Calculated properties

compound  space group  system  method  nearest-neighbour Co–Al distance, charge state +1 [Å]  nearest-neighbour Co–Al distance, charge state 0 [Å]
Al4 As1 Sb3  P4̄3m, No. 215  Coᵢ center, ordered alloy  r2SCAN+rVV10  2.71  2.72